Calculated properties

breakup of surface-bound CH2C(C)CH into adsorbed CH2CC and CH fragments on the (0001) face of ruthenium already carrying 3.9 CN per square nanometer, A = 1.02 nm² by harmonic transition-state theory on optB88-vdW//rev-vdW-DF2 (remark: the same calculation in rev-vdW-DF2 missed its lab check on clean surfaces' barriers; the layer rearranges into a higher form than its reference, and a lower one may exist) → log10 of the backward rate constant in site⁻¹ s⁻¹ at 300 °C and unit coverages 4.3
carbon-depositing step CH3C* → CH3* + C* on mixed aluminum/cobalt-terminated CoAl(110) by harmonic transition-state theory on r²SCAN+rVV10//rev-vdW-DF2 (remark: the same calculation in rev-vdW-DF2 missed its lab check on barriers; a lower minimum than the products' lies just after the saddle; the slab's lower magnetic state isn't used) → log10 of the backward rate constant in site⁻¹ s⁻¹ at 300 °C and unit coverages 3.2
the reaction Ni(tmeda)(C2H5)Cl* → Ni(tmeda)(C2H4)Cl* + H* on Al/Ni-terminated NiAl(110), tmeda: tetramethylethylenediamine by harmonic transition-state theory on optB88-vdW//rev-vdW-DF2 (remark: the same calculation in rev-vdW-DF2 missed its lab check on barriers; a bond is so stretched that an adsorbate may be little more than its pieces) → log10 of the backward rate constant in site⁻¹ s⁻¹ at 300 °C and unit coverages -3.9
the reaction SiCl3CH3* → CH3* + SiCl3* on Si-terminated tetragonal MoSi2(112) by harmonic transition-state theory on RPBE//rev-vdW-DF2 (remark: a lower path, on which other bonds change too, may exist) → log10 of the backward rate constant in site⁻¹ s⁻¹ at 300 °C and unit coverages -13.4, log10 of the reaction probability per incident gas molecule at 300 °C -23.3